Simulation summary

DFT (r2SCAN) gives rhombohedral Ir3Fe2 (space group No. 166) a unscreened plasma energy of free electrons of 6.00 eV, a least unscreened plasma energy over polarisations of 3.05 eV, a plasmonic quality −ε1/ε2 at 633 nm of 0.55, a sunlight absorbed by an opaque piece of 27 %, a daylight through a 10 nm film of 15 % and a width of hyperbolic range of 0.00 eV.
r²SCAN+rVV10 predicts that Sr3PdAs2 (space group Pnma) has a hole mass (along b) of 0.17 m_e, a hole mass (along a) of 3.0 m_e and a hole mass (along c) of 4.8 m_e.
DFT (r2SCAN) predicts that Y3AlSi2 (space group Pnma) has a states at the Fermi level of 0.44 per eV per atom.
DFT (r2SCAN) predicts that Y2ScIn (space group P4/mmm) has a net magnetic moment of 0.45 μB/atom.
DFT (r2SCAN) predicts that MnPdAu (space group Cm) has a formation energy of -0.39 eV/atom.
DFT (r2SCAN) gives rhombohedral SnZr2P (space group No. 160) a mean Bader charge (Zr) of 1.43 e, a mean Bader charge (Sn) of -1.00 e and a mean Bader charge (P) of -1.86 e.
DFT (r2SCAN) gives monoclinic CrAlLa2S6 (space group No. 14) an elastic constant (C46) of -3.5 GPa.
DFT (r2SCAN) predicts that triclinic TiCrAgS4 (space group No. 1) has a mean Bader charge (Ag) of 0.51 e, a mean Bader charge (Cr) of 1.40 e, a mean Bader charge (Ti) of 1.87 e and a mean Bader charge (S) of -0.94 e.
DFT (r2SCAN) predicts that monoclinic Ga2Co4Y2La (space group No. 12) has an elastic constant (C46) of 9.4 GPa.
r²SCAN+U gives trigonal OsFeBaO6 (space group No. 149) a net magnetic moment of 0.00 μB/atom.
DFT (r2SCAN) predicts that orthorhombic In2PdMg4 (space group No. 65) has a volume of 21.3 Å³/atom.
DFT (r2SCAN) predicts that monoclinic CdAgSrF6 (space group No. 5) has an electron density of states mass of 10 m_e, an effective density of conduction states at 300 K of 8.5e+20 per cm³, a distance to the next conduction band of its spin of 2.88 eV, a distance to the conduction bottom of the other spin of 2.89 eV, a hole mass of 13 m_e and a hole density of states mass of 13 m_e.
r²SCAN+U+rVV10 predicts that KCaMnBr6 (space group P-31c) has a states at the Fermi level per eV per atom of its element (Ca 3d) of 0.056, a states at the Fermi level per eV per atom of its element (Mn 3d) of 2.05 and a states at the Fermi level per eV per atom of its element (Br 4p) of 1.18.
r²SCAN+rVV10 gives triclinic C17H20O3 (space group No. 2) an electron mass (along [1−10]) of 11 m_e and an electron mass (at 22° from a) of 28 m_e.
DFT (r2SCAN) predicts that hexagonal AuTa4C2P (space group No. 187) has an elastic constant (C11) of 393 GPa, an elastic constant (C12) of 136 GPa, an elastic constant (C13) of 174 GPa, an elastic constant (C33) of 418 GPa and an elastic constant (C44) of 124 GPa.
r²SCAN+rVV10 gives Sb-121 Mossbauer data on tetragonal Rb2SbBr5 (space group No. 107) an isomer shift against InSb (Sb) of -6.74 mm/s, a quadrupole coupling (Sb) of 7.41 mm/s, a field gradient Vzz (Sb) of -16.9 ×10²¹ V/m² and a field gradient's asymmetry (Sb) of 0.00.